Computed values

DFT (PBEsol) predicts that AgCo7Ta4 (space group R-3m, No. 166) (ε_[1-100] = -1%, uniaxial) has a near-Fermi-level density of states (DOS, window half-width ≈ 0.4 eV) of 1.355 states/eV per atom, a near-E_F spin polarization of -3.04 %, a largest local spin magnetic moment μ_spin of 0.144 Bohr magnetons, an E_strain of 1.241 meV atom⁻¹ and a stress along the uniaxial loading direction (positive for tension) of -3.266 GPa.
r2SCAN meta-GGA gives ordered CuCo2Sn0.75Si0.25 (space group R-3m, No. 166) (pressurized to 8 GPa) a near-Fermi-level density of states (DOS, window half-width ≈ 0.4 eV) of 0.891 states/eV per atom, a near-E_F spin polarization of -48.84 % and a largest local spin magnetic moment μ_spin of 1.028 Bohr magnetons.
TM gives Co2MgAsP (space group Fmm2, No. 42) (ordered variant in Fmm2) a near-Fermi-level density of states (DOS, window half-width ≈ 0.4 eV) of 0.447 states/eV per atom, a near-E_F spin polarization of 15.79 % and a largest local spin magnetic moment μ_spin of 0.551 Bohr magnetons.
r2SCAN meta-GGA predicts that TaCoIr (space group Cmmm) has a near-Fermi-level density of states (DOS, window half-width ≈ 0.4 eV) of 0.523 states/eV per atom and a total energy with respect to the Pmmm-ordered phase of -34.67 meV atom⁻¹.
HSE06 hybrid DFT gives Sc3Y3P2As3Sb (space group Cm, No. 8) a near-Fermi-level density of states (DOS, window half-width ≈ 0.4 eV) of 0.086 states/eV per atom.
DFT-LDA predicts that Co3RuNi4Si4 (space group P-1) (-2% biaxial strain in the (100) plane) has a near-Fermi-level density of states (DOS, window half-width ≈ 0.4 eV) of 0.763 states/eV per atom.
MS-PBEl gives Mn3Ta2Hf (space group I4/mmm, No. 139) (67% unlike-species pairs, I4/mmm ordering) a near-Fermi-level density of states (DOS, window half-width ≈ 0.4 eV) of 0.638 states/eV per atom and a largest local spin magnetic moment μ_spin of 0.000 Bohr magnetons.
mBEEF predicts that Cu2Sr2O5 (space group Pbam, No. 55) has a near-Fermi-level density of states (DOS, window half-width ≈ 0.4 eV) of 0.440 states/eV per atom.
r2SCAN meta-GGA gives CoPtNi2Si4 (space group I4mm) (I4mm order with 20% unlike pairs) a near-Fermi-level density of states (DOS, window half-width ≈ 0.4 eV) of 0.315 states/eV per atom and an E − E(I4mm order, 100% unlike pairs) of 1.902 meV atom⁻¹.
HSE06 hybrid DFT gives Sn2MoZr2Se10 (space group P3m1, No. 156) a near-Fermi-level density of states (DOS, window half-width ≈ 0.4 eV) of 0.125 states/eV per atom.
r2SCAN meta-GGA gives PtZrGe (space group Pnma, No. 62) ((001) biaxial strain, ε = +0.5%) a near-Fermi-level density of states (DOS, window half-width ≈ 0.4 eV) of 0.247 states/eV per atom, an E_strain of 0.747 meV atom⁻¹ and a direction-averaged in-plane stress σ_ip (positive for tension) of 1.520 GPa.
r2SCAN meta-GGA gives Al10WTi (space group P312, No. 149) ((0001) biaxial strain, ε = +0.5%) a near-Fermi-level density of states (DOS, window half-width ≈ 0.4 eV) of 0.378 states/eV per atom and a near-E_F spin polarization of -21.58 %.
DFT (PBEsol) gives Ta3WTi2C6 (space group P-3m1) a near-Fermi-level density of states (DOS, window half-width ≈ 0.4 eV) of 0.324 states/eV per atom, a G_H of 221.5 GPa, a modulus of elasticity (Hill average) of 540.5 GPa, a C11 of 606.7 GPa, a C12 of 160.0 GPa and a C13 of 200.6 GPa.
DFT (PBEsol) predicts that Co6NiMn5 (space group Cmmm, No. 65) has a near-Fermi-level density of states (DOS, window half-width ≈ 0.4 eV) of 1.179 states/eV per atom, a near-E_F spin polarization of 23.33 % and a largest local spin magnetic moment μ_spin of 2.762 Bohr magnetons.
DFT-LDA gives GaAl2Ir3Sr3Ba3 (space group Cm, No. 8) (ε_[010] = -1.6%, uniaxial) a near-Fermi-level density of states (DOS, window half-width ≈ 0.4 eV) of 0.823 states/eV per atom.
DFT (PBEsol) gives Cr2MnGeS6 (space group R3, No. 146) (38% unlike-species pairs, R3 ordering) a near-Fermi-level density of states (DOS, window half-width ≈ 0.4 eV) of 0.454 states/eV per atom, a near-E_F spin polarization of -51.86 %, a largest local spin magnetic moment μ_spin of 2.630 Bohr magnetons and an E − E(R3 order, 100% unlike pairs) of -5.563 meV atom⁻¹.